2H-tungsten diselenide, N substitutional on Se adjacent to a vacant Se site (N_Se–Va_Se), 2H polytype, at the measured lattice, charge 0, C1 but nearly C3v symmetry; HSE; average distance between the defect N atom and 3 neighboring W atoms 1.942 angstrom
a single Zn adatom at an A step (with a square microfacet) of Ag(111); transition-state theory on PBEsol with r2SCAN+rVV10's prefactor (remark: the same calculation in r2SCAN+rVV10 missed its lab check on barriers; the prefactor is assumed, and may be tenfold off); interlayer mass-transport rate per path, exchange mechanism, downward, at 25 °C 5.9e+07 s⁻¹; interlayer mass-transport rate per path, exchange mechanism, downward, at 100 °C 4.6e+08 s⁻¹; interlayer mass-transport rate per path, exchange mechanism, downward, at 250 °C 4.7e+09 s⁻¹; interlayer mass-transport rate per path, exchange mechanism, downward, at 400 °C 1.7e+10 s⁻¹
alpha-Al2O3 [R-3c], Si on Al's site, net spin 0 μB at charge +1 and 1 μB at charge 0; HISS (remark: one charge is never the lowest (negative U); from an extrapolated curve; such barriers missed their lab check, and real ones can be far lower); classical electron capture barrier at charge +1 from the configuration coordinate diagram 0.39 eV; Marcus electron-capture barrier, q = +1 0.33 eV; Marcus barrier for hole capture in charge state 0 2.30 eV
amorphous In-Ga-Zn oxide (In:Ga:Zn = 2:1:3), O atom (bonded to 2 In, 1 Ga and 1 Zn; 2.81 Å from the defect) at interstitial H (charge -1; as a hydroxyl; nearest metals Zn at 2.4 Å, Ga at 2.4 Å, Zn at 2.4 Å, Zn at 2.7 Å and Ga at 3.1 Å); r²SCAN (remark: such values missed their lab check; a learned potential made the glass; it may ionize in a larger cell; metals trap two of the electrons, and in HSE06 such forms are almost never as stable as charge +1); ¹⁷O quadrupole coupling constant (C_Q) 3.48 MHz; EFG asymmetry parameter η 0.07
disilicon dinitride oxide [Cmc21, orthorhombic], vacant Si site (Va_Si), lowest-energy configuration for each charge state; HSE (remark: a doubtful state; the supercell may bias an open shell's anisotropy; not checked against measurements); ΔE_form at ε_vol = -1.5% (hydrostatic), q = +1, E_F at VBM -146 meV; ΔE_form at ε_vol = +1.5% (hydrostatic), q = +1, E_F at VBM 136 meV; ΔE_form (-2% biaxial strain, (001) plane, q = +1, E_F at VBM) -775 meV; ΔE_form (+2% biaxial strain, (001) plane, q = +1, E_F at VBM) 634 meV; formation energy relative to the unstrained crystal at -1% strain under [100] uniaxial stress, charge +1, Fermi energy at the valence band edge -39 meV; formation energy relative to the unstrained crystal at +1% strain under [100] uniaxial stress, charge +1, Fermi energy at the valence band edge 23 meV
reaction Sc(Me-amd)Cp2(g) + 1/2 Si2Cl6(g) → ScSi(s) + 2 CpH(g) + 2 C2H2(g) + N2(g) + 3 HCl(g), Me-amd: N,N'-dimethylacetamidinate; rev-vdW-DF2 (remark: this method missed its lab check, putting depositions too far uphill); reaction energy without zero-point or thermal corrections 10.69 eV; reaction free energy at 200 °C with each gas at 1 bar 5.45 eV; reaction free energy at 300 °C with each gas at 1 bar 4.50 eV; reaction free energy at 400 °C with each gas at 1 bar 3.56 eV
amorphous In-Ga-Zn oxide (In:Ga:Zn = 3:2:1), Ga atom (bonded to 4 O; 3.47 Å from the defect) at an O vacancy (charge 0; the missing O was bonded to 3 In; nearest metals In at 1.7 Å, In at 2.0 Å, In at 2.3 Å, Ga at 3.0 Å and Ga at 3.5 Å); r²SCAN (remark: such values missed their lab check; a learned potential made the glass); ⁷¹Ga quadrupolar coupling constant C_Q 20.9 MHz; EFG asymmetry parameter η 0.41
ordered Hf0.5Zr0.5O2 [Pc, monoclinic], Al substitutional on Hf adjacent to a F substitutional on O (Al_Hf–F_O), polar orthorhombic phase, Hf and Zr in alternate (001) planes, charge -1, spin 1/2, on the O site with 2 Hf and 1 Zr at a mean 2.11 Å, about C1 symmetry, nucleus: Zr with 6 O at 2.05 to 2.25 Å and 1 F at 2.56 Å, with the most spin; DD-PBE0 on HSE06 geometries (remark: not checked against measurements); quadrupolar coupling constant of ⁹¹Zr -55.8 MHz